First-principles data

Calculations on an ordered monolayer of the carboxylic acid C7H5F9O2 (R-COOH → RCOO* + ½ H2, R = 1H,1H,2H,2H-perfluorohexyl) on clean Ta(110) (Γ = 2.61 molecules nm⁻², 1/cell) with r²SCAN+rVV10 on rev-vdW-DF2 geometries (remark: not checked against measurements; a carboxylate has bent over, and binds through its carbon too) yield a per-molecule reaction energy ΔE_r (from the uncoated surface and gaseous reactant, ΔE_r < 0 favorable) of -4.35 eV. With r2SCAN, we obtain for V_O–2H complex near the interface of a-La2O3 on a-SiO2 (d_int = 1.6 Å (in a-SiO2, from interface #1)) (remark: one site in one model; a metastable level in HSE06; the passivant doesn't stay bonded at the defect; its depth differs with its charge; the same calculation in HSE06 missed its lab check) a (+2/+1) charge transition level above the a-La2O3 VBM of 3.68 eV.